Formula & Space group & Case & Theory & Remark & Result \\
\hline
ZnSiN$_{2}$ & R3m & - & PET-MAD-S 1.6 (machine-learned potential) & - & enthalpy of formation -0.7 eV per atom \\
WMoS3Se & R3m & +3% biaxial strain in the (0001) plane, other dimensions held & GFN1-xTB (tight binding) & doubtful: the gap is so narrow that the bands may be inverted & hole conductivity effective mass (directional harmonic mean) 1.444 m0 \\